First-principles data

4H-carborundum, As_Si center, 4H polytype, quasi-cubic (k) Si site, charge +1, no free-carrier scattering, averaged over directions by r2SCAN + T-matrix and Boltzmann transport (remark: this method missed its lab check on dopants that give free carriers; the defect's scattering is probably a little low) → lattice thermal conductivity (LTC) with 1 × 10^17 defects/cm^3 at T = 300 K 428 W m⁻¹ K⁻¹, kL (300 K, defect conc. 1e18 cm⁻³) 421 W m⁻¹ K⁻¹, phonon thermal conductivity at 300 K and a defect density of 1 × 10¹⁹ cm⁻³ 369 W m⁻¹ K⁻¹, κL at 300 K with 1 × 10²⁰ defects/cm³ 228 W m⁻¹ K⁻¹, lattice thermal conductivity (LTC) with 1 × 10^21 defects/cm^3 at T = 300 K 99.4 W m⁻¹ K⁻¹